First-principles data

At the DFT-r2SCAN level, rhombohedral GdIn$_{31}$O$_{48}$ (R$\bar{3}$, #148) shows a formation energy per atom of -1.90 eV atom⁻¹. According to DFT-PBEsol, orthorhombic ReRh (Pmma, #51) has a formation energy per atom of -0.21 eV atom⁻¹. According to DFT-r2SCAN, tetragonal Rb$_{2}$CaInOF$_{5}$ (I4mm, #107) has a formation energy per atom of -3.07 eV atom⁻¹. According to DFT-r2SCAN, rhombohedral Th$_{4}$CN$_{3}$ (R$\bar{3}$m, #166) has a formation energy per atom of -1.41 eV atom⁻¹. At the r²SCAN+rVV10 level, tetragonal CsHf$_{6}$Te$_{2}$ (I4/mmm, #139) shows a formation energy per atom of -0.44 eV atom⁻¹. According to DFT-r2SCAN, trigonal Pb$_{6}$Sc$_{7}$Hf$_{8}$N$_{12}$ (P$\bar{3}$m1, #164) has a formation energy per atom of -1.52 eV atom⁻¹. According to DFT-r2SCAN, Y2WO6 (P212121) has a formation energy per atom of -3.31 eV atom⁻¹. When Y2WO6 (P2/c) is measured, the formation enthalpy is -2929 kJ/mol, or -3.373 eV/atom. According to DFT-r2SCAN, double perovskite Ca$_{2}$ScTaO$_{6}$ has a formation energy per atom of -3.50 eV atom⁻¹. At the r²SCAN+U+rVV10 level, tetragonal copper dinitrate (P4$_{1}$2$_{1}$2, #92) shows a formation energy per atom of -0.45 eV atom⁻¹. When Cu(NO3)2 (orthorhombic) is measured, the formation enthalpy is -302.9 kJ/mol. According to DFT-r2SCAN, monoclinic Ge$_{11}$RuSi$_{12}$O$_{48}$ (C2, #5) has a formation energy per atom of -2.29 eV atom⁻¹. According to DFT-r2SCAN, tetragonal CaTb$_{3}$Y$_{12}$N$_{16}$ (P4/mmm, #123) has a formation energy per atom of -1.82 eV atom⁻¹. According to r²SCAN+rVV10, CdSnO2(OH)2 (C2/m) has a formation energy per atom of -1.45 eV atom⁻¹. At the DFT-r2SCAN level, hexagonal WAlCN (P6$_{3}$mc, #186) shows a formation energy per atom of -0.55 eV atom⁻¹. At the r²SCAN+rVV10 level, tetragonal cadmium(II) telluride (P4/nmm, #129) shows a formation energy per atom of -0.41 eV atom⁻¹. In experiments on CdTe (F-43m), the formation enthalpy is -24.3 kcal/mol (298 K). According to DFT-r2SCAN, GaScSe₅Sr₂ (Cmc2₁) has a formation energy per atom of -1.82 eV atom⁻¹. According to r²SCAN+U+rVV10, trigonal MnInGaS$_{4}$ (P3m1, #156) has a formation energy per atom of -0.81 eV atom⁻¹. At the DFT (LDA) level, hexagonal Ni$_{6}$GeP$_{2}$ (P$\bar{6}$2c, #190) shows a formation energy per atom of -0.53 eV atom⁻¹. According to r²SCAN+rVV10, tetragonal BaAl$_{2}$Te$_{4}$ (I422, #97) has a formation energy per atom of -1.05 eV atom⁻¹. According to r²SCAN+rVV10, orthorhombic Rb$_{4}$Ta$_{5}$W$_{10}$N$_{20}$ (Amm2, #38) has a formation energy per atom of -0.81 eV atom⁻¹. At the DFT-r2SCAN level, orthorhombic Y$_{4}$GeTe$_{3}$ (Cmmm, #65) shows a formation energy per atom of -1.52 eV atom⁻¹. According to DFT-r2SCAN, rhombohedral Gd$_{15}$CuO$_{24}$ (R$\bar{3}$, #148) has a formation energy per atom of -3.49 eV atom⁻¹. At the DFT-PBEsol level, tetragonal MgCd$_{2}$BeTe$_{4}$ (I$\bar{4}$, #82) shows a formation energy per atom of -0.47 eV atom⁻¹. At the r²SCAN+rVV10 level, rhombohedral TlSbO$_{3}$ (R3m, #160) shows a formation energy per atom of -1.40 eV atom⁻¹. According to r²SCANh, triclinic Ag$_{16}$Hg$_{7}$PdGe$_{8}$S$_{32}$ (P1, #1) has a formation energy per atom of -0.32 eV atom⁻¹.